DFT results

Compound; Space group; Method; Result; lab value
cubic perovskite KTaO₃; -; r²SCAN; "density 7.006 g/cm³; mean distance to the nearest neighbour 2.160 Å; lattice constant a 3.990 Å; mean distance from the K site to its 6 nearest neighbours 2.821 Å"; density 7.022 g/cm³ (cubic perovskite, calculated from crystal structure), a = 3.989 Å (perovskite, cubic, 298 K)
RuPd5GeSi2; Amm2; GGA-PBEsol; "density 9.898 g/cm³; mean distance to the nearest neighbour 2.423 Å; lattice constant a 3.648 Å; lattice constant b 11.10 Å; lattice constant c 6.317 Å; mean distance from the Ru site to its 4 nearest neighbours 2.378 Å"; -